monoclinic hafnium oxide [P21/c], Ti–vacancy defect pair (TiHf–VO), on the O site with 4 Hf neighbours at a mean 2.20 Å, net spin 1 μB at charge -1 and 2 μB at charge -2; HSE06; (2-/1-) thermodynamic transition level above the valence band edge 5.20 eV; (2-/1-) thermodynamic transition level below the conduction band edge 0.52 eV
silicon (Si), Bi–Si defect pair (Bi_{Si}–Si_{i}), net spin 1 μB at charge +2 and 0 μB at charge +1, in a metastable form at charge +1; HISS (remark: one charge is never the lowest (negative U); it has rearranged away from the named sites; the pair isn't bound at some charges; this method missed its lab check); (1+/2+) thermodynamic transition level above the valence band edge 0.63 eV; (1+/2+) thermodynamic transition level below the conduction band edge 0.79 eV
cubic boron nitride, substitutional Mn on the B site (MnB), net spin 3 μB at charge +1 and 4 μB at charge 0, in a metastable form at charge +1; HISS (remark: this method missed its lab check); (0/1+) thermodynamic transition level above the valence band edge 1.71 eV; (0/1+) thermodynamic transition level below the conduction band edge 4.95 eV
YAG (YAG), substitutional Ce on the Y site (CeY); DD-RSH-CAM (remark: less sure for a partly filled d or f shell; the host's gap may be too wide; not checked against measurements); (0/1+) thermodynamic transition level above the valence band edge 4.20 eV; (0/1+) thermodynamic transition level below the conduction band edge 3.88 eV [measured: Y3Al5O12 (garnet, Ia-3d): defect level above the valence band = 2.4 eV (for Ce, deep donor (0/+), Ce3+/Ce4+, Y site, photoconductivity onset), defect level above the valence band = 2.4 eV (for Ce, deep donor (0/+), Ce3+/Ce4+, on Y site, photoconductivity onset)]
an extra Mo atom in amorphous Ge2As3Se5, mean over cells' lowest sites; DD-PBE0 on r2SCAN geometries (remark: not checked against measurements; a learned potential made the glass; the guest binds to a flaw of the glass in some cells; charge or spin leaves the guest in some cells; an electronic state is unsure; inside a band); (3+/4+) thermodynamic transition level above the valence band edge -0.47 eV
magnesium oxide (MgO), B–Na defect pair (BMg–NaMg), in its lowest form at each charge; r²SCAN (remark: one charge would lose its carrier to a band; not checked against measurements); (0/1+) thermodynamic transition level above the valence band edge -0.29 eV; pressure coefficient of the energy separation from the VBM up to the (+1/0) level -12 meV/GPa; pressure coefficient of EC − ε(+1/0) 73 meV/GPa
orthorhombic ZnMgO2 [Pmc21], interstitial Cu atom (Cu_{i}), an ordered alloy; r2SCAN with HSE06 band edges (remark: a lower state may be missing; less sure for a partly filled d or f shell; an unsure finite-size correction; the host's gap may be too narrow); (1+/2+) thermodynamic transition level above the valence band edge 0.87 eV; (1+/2+) thermodynamic transition level below the conduction band edge 3.00 eV
InAl3P4 [P-43m], Rh on In's site, an ordered alloy; HSE06 (remark: less sure for a partly filled d or f shell; a charge may not be stable; the host's gap may be too narrow); (1+/2+) thermodynamic transition level above the valence band edge 0.16 eV; (1+/2+) thermodynamic transition level below the conduction band edge 2.24 eV; (2-/1-) thermodynamic transition level above the valence band edge 2.31 eV; (2-/1-) thermodynamic transition level below the conduction band edge 0.09 eV
sapphire (alumina), Hf–vacancy defect pair (HfAl–VAl), in its lowest form at each charge; DD-r2SCAN (remark: not checked against measurements); (1-/0) thermodynamic transition level above the valence band edge 2.64 eV; pressure coefficient of the energy separation from the VBM up to the (0/-1) level 2 meV/GPa; pressure coefficient of EC − ε(0/-1) 49 meV/GPa
HfSiO4 [I41/amd], N on O's site, net spin 1 μB at charge +2 and 0 μB at charge +1, in a metastable form at charge +1; DD-r2SCAN (remark: one charge is never the lowest (negative U); the same atoms are lower as another defect); (1+/2+) thermodynamic transition level above the valence band edge 2.26 eV; (1+/2+) thermodynamic transition level below the conduction band edge 6.33 eV
vanadium on Mo's site beside O on Se's site in free-standing monolayer 2H-MoSe2; HSE06 (remark: such values missed their lab check); (0/1+) thermodynamic transition level above the valence band edge -0.15 eV; (0/1+) thermodynamic transition level below the conduction band edge 2.12 eV; absolute (+1/0) transition level (vacuum level = 0) -5.87 eV; (1-/0) thermodynamic transition level above the valence band edge 0.78 eV; (1-/0) thermodynamic transition level below the conduction band edge 1.20 eV; absolute (0/-1) transition level (vacuum level = 0) -4.95 eV
zinc-blende ZnS [F-43m], interstitial Li atom (Li_{i}); r2SCAN with HSE06 band edges + a hydrogenic model with r2SCAN's band mass (remark: a lower state may be missing; the host's gap may be too narrow); (0/1+) thermodynamic transition level above the valence band edge 3.34 eV; (0/1+) thermodynamic transition level below the conduction band edge 0.04 eV